Calculated properties

When hydrogen trapped by the titanium vacancy in TiTaN<sub>2</sub> (I4<sub>1</sub>/amd) (H adjacent to 1 N, with N of the host shifted off the regular lattice sites) is calculated with r2SCAN meta-GGA (remark: the real crystal is probably full of vacancies, unlike this ideal one), the closest H-N contact is 1.02 angstrom, the off-centre distance of hydrogen from the closest ideal titanium site (vacated) is 0.38 angstrom and the separation between the hydrogen atom and the closest vacant nitrogen lattice site is 1.8 angstrom.